Calculated properties

r2SCAN run on InGaZnO4 in the amorphous phase, O atom (bonded to 3 In and 1 Ga; 3.01 Å from the defect) at an O vacancy (charge 0; the missing O was bonded to 2 Ga and 1 Zn; nearest metals Ga at 2.3 Å, Zn at 2.7 Å, Ga at 3.1 Å, Ga at 3.2 Å and Zn at 3.5 Å) (remark: such values missed their lab check; a learned potential made the glass; includes a lasting rearrangement of the glass) finished: C_Q (e²qQ/h) of ¹⁷O = 2.45 MHz, EFG asymmetry parameter η = 0.54